Simulation summary

crystal; space group; system; functional; remark; result
4H-SiC; No. 186; interstitial B, 4H host, 1×10²⁰ defects per cm³ in charge state +1, scattering by free electrons and holes omitted; HSE06 (partly with r²SCAN force constants) + T-matrix and Boltzmann transport; "the same calculation in r2SCAN missed its lab check on dopants that give free carriers; the defect's scattering is probably a little low; from a small supercell, whose images affect the defect strongly"; "mean phonon-defect scattering rate (2 THz) 0.072 ns⁻¹; mean phonon-defect scattering rate (3 THz) 0.45 ns⁻¹; mean phonon-defect scattering rate (4 THz) 2.0 ns⁻¹; mean phonon-defect scattering rate (6 THz) 57 ns⁻¹; mean phonon-defect scattering rate (8 THz) 99 ns⁻¹; mean phonon-defect scattering rate (12 THz) 100 ns⁻¹"
monoclinic HfO2; P21/c; P on Hf's site, charge -1, P relaxed off the site, no free-carrier scattering, 1e20 defects/cm³; HSE06 (partly with r²SCAN force constants) + T-matrix and Boltzmann transport; "the same calculation in r2SCAN missed its lab check on dopants that give free carriers; the defect's scattering is probably a little low; the host's anharmonic force constants fit less well than usual"; "mean phonon-defect scattering rate (1.5 THz) 3.2 ns⁻¹; mean phonon-defect scattering rate (2 THz) 11 ns⁻¹; mean phonon-defect scattering rate (3 THz) 48 ns⁻¹; mean phonon-defect scattering rate (4 THz) 79 ns⁻¹; mean phonon-defect scattering rate (6 THz) 92 ns⁻¹; mean phonon-defect scattering rate (8 THz) 120 ns⁻¹"
wurtzite ZnO; No. 186; Ti at the Zn position, q = +2, n_def = 1 × 10²⁰ cm⁻³, no scattering by free carriers; HSE06 (partly with r²SCAN force constants) + T-matrix and Boltzmann transport; "the same calculation in r2SCAN missed its lab check on dopants that give free carriers; the defect's scattering is probably a little low; the longest shear waves are probably too slow"; "mean phonon-defect scattering rate (0.5 THz) 0.026 ns⁻¹; mean phonon-defect scattering rate (1 THz) 0.27 ns⁻¹"
wurtzite AlN; -; W at the Al position, q = +3, n_def = 1 × 10²⁰ cm⁻³, no scattering by free carriers; PBEsol (partly with r²SCAN force constants) + T-matrix and Boltzmann transport; "the same calculation in r2SCAN missed its lab check on dopants that give free carriers; the defect's scattering is probably a little low"; "mean phonon-defect scattering rate (2 THz) 10 ns⁻¹; mean phonon-defect scattering rate (3 THz) 240 ns⁻¹; mean phonon-defect scattering rate (4 THz) 400 ns⁻¹; mean phonon-defect scattering rate (6 THz) 120 ns⁻¹; mean phonon-defect scattering rate (8 THz) 150 ns⁻¹; mean phonon-defect scattering rate (12 THz) 200 ns⁻¹"
β-Ga2O3; C2/m; Fe on Ga's site, octahedral Ga site, neutral, 5 unpaired electrons, 1e20 defects/cm³; PBEsol (partly with r²SCAN force constants) + T-matrix and Boltzmann transport; "the same calculation in r2SCAN missed its lab check; leaves out scattering by the defect's spin or reorientation; the change in the bonds probably reaches beyond the atoms calculated"; "mean phonon-defect scattering rate (1.5 THz) 0.086 ns⁻¹; mean phonon-defect scattering rate (2 THz) 0.27 ns⁻¹; mean phonon-defect scattering rate (3 THz) 1.3 ns⁻¹; mean phonon-defect scattering rate (4 THz) 4.6 ns⁻¹; mean phonon-defect scattering rate (6 THz) 3.5 ns⁻¹"
hexagonal GaN; -; Bi at the Ga position, neutral charge state, defect density 1×10²⁰ cm⁻³; HSE06 (partly with r²SCAN force constants) + T-matrix and Boltzmann transport; the same calculation in r2SCAN missed its lab check; "mean phonon-defect scattering rate (1 THz) 0.96 ns⁻¹; mean phonon-defect scattering rate (1.5 THz) 15 ns⁻¹; mean phonon-defect scattering rate (2 THz) 390 ns⁻¹; mean phonon-defect scattering rate (3 THz) 76 ns⁻¹; mean phonon-defect scattering rate (4 THz) 55 ns⁻¹; mean phonon-defect scattering rate (6 THz) 54 ns⁻¹"
rock salt MgO; -; Pt at the Mg position, q = +2, n_def = 1 × 10²⁰ cm⁻³, no scattering by free carriers; r²SCAN + T-matrix and Boltzmann transport; "this method missed its lab check on dopants that give free carriers; the defect's scattering is probably a little low"; "mean phonon-defect scattering rate (2 THz) 5.8 ns⁻¹; mean phonon-defect scattering rate (3 THz) 52 ns⁻¹; mean phonon-defect scattering rate (4 THz) 310 ns⁻¹; mean phonon-defect scattering rate (6 THz) 150 ns⁻¹; mean phonon-defect scattering rate (8 THz) 78 ns⁻¹; mean phonon-defect scattering rate (12 THz) 160 ns⁻¹"
diamond-cubic Ge; -; substitutional Re, q = -1, n_def = 1 × 10²⁰ cm⁻³, no scattering by free carriers; r²SCAN + T-matrix and Boltzmann transport; this method missed its lab check on dopants that give free carriers; "mean phonon-defect scattering rate (0.5 THz) 0.039 ns⁻¹; mean phonon-defect scattering rate (1 THz) 0.86 ns⁻¹; mean phonon-defect scattering rate (1.5 THz) 9.9 ns⁻¹; mean phonon-defect scattering rate (2 THz) 73 ns⁻¹; mean phonon-defect scattering rate (3 THz) 43 ns⁻¹; mean phonon-defect scattering rate (4 THz) 14 ns⁻¹"
zinc blende BP; -; interstitial As, q = -1, n_def = 1 × 10²⁰ cm⁻³, no scattering by free carriers; PBEsol (partly with r²SCAN force constants) + T-matrix and Boltzmann transport; "the same calculation in r2SCAN missed its lab check on dopants that give free carriers; from a small supercell, whose images affect the defect strongly"; "mean phonon-defect scattering rate (1.5 THz) 0.45 ns⁻¹; mean phonon-defect scattering rate (2 THz) 1.8 ns⁻¹; mean phonon-defect scattering rate (3 THz) 22 ns⁻¹; mean phonon-defect scattering rate (4 THz) 410 ns⁻¹; mean phonon-defect scattering rate (6 THz) 160 ns⁻¹; mean phonon-defect scattering rate (8 THz) 150 ns⁻¹"
rhombohedral ZnInGaO4; No. 160; As at the In position, ordered approximant, net defect charge +2 e, 1×10²⁶ defects/m³, e-ph scattering omitted; r²SCAN + T-matrix and Boltzmann transport; "this method missed its lab check on dopants that give free carriers; the defect's scattering is probably a little low; the real, disordered material conducts heat much less well"; "mean phonon-defect scattering rate (0.5 THz) 0.019 ns⁻¹; mean phonon-defect scattering rate (1 THz) 0.25 ns⁻¹; mean phonon-defect scattering rate (1.5 THz) 1.3 ns⁻¹; mean phonon-defect scattering rate (2 THz) 4.0 ns⁻¹; mean phonon-defect scattering rate (3 THz) 54 ns⁻¹; mean phonon-defect scattering rate (4 THz) 89 ns⁻¹"
zinc-blende GeSi; F-43m; In on Ge's site, ordered model, charge -1, no free-carrier scattering, 1e20 defects/cm³; r²SCAN + T-matrix and Boltzmann transport; "this method missed its lab check on dopants that give free carriers; the real, disordered material conducts heat much less well"; "mean phonon-defect scattering rate (0.5 THz) 0.0074 ns⁻¹; mean phonon-defect scattering rate (1 THz) 0.15 ns⁻¹; mean phonon-defect scattering rate (1.5 THz) 1.3 ns⁻¹; mean phonon-defect scattering rate (2 THz) 19 ns⁻¹; mean phonon-defect scattering rate (3 THz) 73 ns⁻¹; mean phonon-defect scattering rate (4 THz) 49 ns⁻¹"
rutile SnO2; -; O vacancy, q = +2, n_def = 1 × 10²⁰ cm⁻³, no scattering by free carriers; PBEsol (partly with r²SCAN force constants) + T-matrix and Boltzmann transport; "the same calculation in r2SCAN missed its lab check on dopants that give free carriers; the defect's scattering is probably a little low; a lower structure may have been missed; this charge state may not be the stable one"; "mean phonon-defect scattering rate (1.5 THz) 2.6 ns⁻¹; mean phonon-defect scattering rate (2 THz) 12 ns⁻¹; mean phonon-defect scattering rate (3 THz) 65 ns⁻¹; mean phonon-defect scattering rate (4 THz) 60 ns⁻¹; mean phonon-defect scattering rate (6 THz) 90 ns⁻¹; mean phonon-defect scattering rate (8 THz) 71 ns⁻¹"
wurtzite BeO; P63mc; In on Be's site, charge -1, no free-carrier scattering, 1e20 defects/cm³; r²SCAN + T-matrix and Boltzmann transport; "this method missed its lab check on dopants that give free carriers; the defect's scattering is probably a little low"; "mean phonon-defect scattering rate (3 THz) 350 ns⁻¹; mean phonon-defect scattering rate (4 THz) 380 ns⁻¹; mean phonon-defect scattering rate (6 THz) 86 ns⁻¹; mean phonon-defect scattering rate (8 THz) 150 ns⁻¹; mean phonon-defect scattering rate (12 THz) 200 ns⁻¹; mean phonon-defect scattering rate (16 THz) 250 ns⁻¹"
cubic BN; No. 216; interstitial Ni, neutral charge state, defect density 1×10²⁰ cm⁻³; PBEsol (partly with r²SCAN force constants) + T-matrix and Boltzmann transport; "the same calculation in r2SCAN missed its lab check; rough, as a distortion around the defect is nearly unstable"; "mean phonon-defect scattering rate (3 THz) 470 ns⁻¹; mean phonon-defect scattering rate (4 THz) 610 ns⁻¹; mean phonon-defect scattering rate (6 THz) 230 ns⁻¹; mean phonon-defect scattering rate (8 THz) 79 ns⁻¹; mean phonon-defect scattering rate (12 THz) 220 ns⁻¹; mean phonon-defect scattering rate (16 THz) 190 ns⁻¹"
cubic In2O3; -; Sr at the In position, In site with S6 symmetry, charge state -1, free-carrier scattering neglected, defect concentration 1 × 10²⁰ cm⁻³; r²SCAN + T-matrix and Boltzmann transport; "this method missed its lab check on dopants that give free carriers; the defect's scattering is probably a little low"; "mean phonon-defect scattering rate (0.5 THz) 0.011 ns⁻¹; mean phonon-defect scattering rate (1 THz) 0.16 ns⁻¹; mean phonon-defect scattering rate (1.5 THz) 2.3 ns⁻¹; mean phonon-defect scattering rate (2 THz) 62 ns⁻¹; mean phonon-defect scattering rate (3 THz) 34 ns⁻¹; mean phonon-defect scattering rate (4 THz) 18 ns⁻¹"
zinc blende GaAs; -; interstitial P, q = +1, n_def = 1 × 10²⁰ cm⁻³, no scattering by free carriers; r²SCAN + T-matrix and Boltzmann transport; "this method missed its lab check on dopants that give free carriers; the defect's scattering is probably a little low"; "mean phonon-defect scattering rate (0.5 THz) 0.44 ns⁻¹; mean phonon-defect scattering rate (1 THz) 21 ns⁻¹; mean phonon-defect scattering rate (1.5 THz) 87 ns⁻¹; mean phonon-defect scattering rate (2 THz) 78 ns⁻¹; mean phonon-defect scattering rate (3 THz) 69 ns⁻¹; mean phonon-defect scattering rate (4 THz) 50 ns⁻¹"